{"compound": "Rh self-diffusion in bulk fcc Rh", "method": "r²SCAN", "remark": "this method missed its lab check", "rhodium vacancy formation energy [eV]": 1.81, "self-interstitial formation energy in Rh [eV]": 6.50}